Simulation summary

r2SCAN with semicore states run on amorphous-phase InGaZnO4, Zn atom (bonded to 5 O at 1.98 to 2.15 Å), pristine structure from quench run 6 (remark: such values missed their lab check; a learned potential made the glass) finished: ⁶⁷Zn NQCC (C_Q) = 15.4 MHz